First-principles data

PBEsol gives TaNbO5 in I4mm a lattice constant a of 5.231 Å, a lattice constant c of 9.585 Å, a density of 4.480 g/cm³ and a mean distance to the nearest neighbour of 1.899 Å. PBEsol gives BaSrTi2O6 in P4mm (uniaxially strained by -0.8% along [110]) a lattice constant a of 3.922 Å, a lattice constant c of 7.964 Å, a density of 5.648 g/cm³, a mean distance to the nearest neighbour of 2.080 Å, a shortest distance from Sr to its first shell of neighbours of 2.692 Å and a longest distance from Sr to its first shell of neighbours of 2.806 Å. PBEsol predicts that YSc4N5 in R-3m (uniaxially strained by +1% along [0001]) has a lattice constant a of 3.213 Å, a lattice constant c of 39.81 Å, a density of 4.742 g/cm³, a mean distance to the nearest neighbour of 2.271 Å, a shortest distance from Y to its first shell of neighbours of 2.361 Å and a longest distance from Y to its first shell of neighbours of 2.361 Å. PBE predicts that HfTi2WN4 in P3m1 (external pressure of 4.5 GPa) has a lattice constant a of 2.948 Å, a lattice constant c of 10.78 Å, a density of 10.52 g/cm³ and a mean distance to the nearest neighbour of 2.130 Å. PBEsol predicts that CrCS in Pmn21 (uniaxially strained by -1.5% along [001]) has a lattice constant a of 2.897 Å, a lattice constant b of 5.269 Å, a lattice constant c of 4.208 Å, a density of 4.967 g/cm³, a mean distance to the nearest neighbour of 1.796 Å and a shortest distance from S to its first shell of neighbours of 1.711 Å. PBE+U gives AgCrSiO4 in Pnma a lattice constant a of 10.71 Å, a lattice constant b of 5.959 Å and a lattice constant c of 5.121 Å. r²SCAN+rVV10 gives InGaNSb in Cm a lattice constant a of 17.75 Å, a lattice constant b of 3.242 Å, a lattice constant c of 5.824 Å, a density of 6.465 g/cm³, a mean distance to the nearest neighbour of 2.187 Å and a β of the conventional cell of 101.0 °. PBEsol gives Co2Ni3Si10 in I4/mmm a lattice constant a of 3.774 Å, a lattice constant c of 26.72 Å, a density of 5.016 g/cm³, a mean distance to the nearest neighbour of 2.300 Å, a shortest distance from Ni to its first shell of neighbours of 2.305 Å and a longest distance from Ni to its first shell of neighbours of 2.340 Å. PBEsol gives TlInSeTe in Ima2 (+1% isotropic strain within the (010) plane) a lattice constant a of 7.005 Å, a lattice constant b of 8.143 Å, a lattice constant c of 8.286 Å, a density of 7.389 g/cm³, a mean distance to the nearest neighbour of 2.884 Å and a shortest distance from Tl to its first shell of neighbours of 3.460 Å. PBE predicts that MnFe2Ni2 in P4/mmm (-0.75% uniaxial strain along [001]) (remark: doubtful) has a lattice constant a of 2.509 Å, a lattice constant c of 17.84 Å, a density of 8.398 g/cm³, a mean distance to the nearest neighbour of 2.509 Å, a shortest distance from Ni to its first shell of neighbours of 2.509 Å and a longest distance from Ni to its first shell of neighbours of 2.521 Å. PBEsol gives MnFe2 in Cmme a lattice constant a of 2.770 Å, a lattice constant b of 3.921 Å, a lattice constant c of 11.87 Å, a density of 8.587 g/cm³, a mean distance to the nearest neighbour of 2.389 Å and a shortest distance from Fe to its first shell of neighbours of 2.400 Å. rev-vdW-DF2 gives tetragonal BiFeO3 (+4.5% isotropic strain within the (001) plane) a lattice constant a of 3.882 Å, a lattice constant c of 4.404 Å, a density of 7.828 g/cm³, a mean distance to the nearest neighbour of 2.011 Å, a shortest distance from Fe to its first shell of neighbours of 1.844 Å and a longest distance from Fe to its first shell of neighbours of 2.008 Å. Experiment gives unstrained BiFeO3 (R3c) a density of 8.4 g/cm³.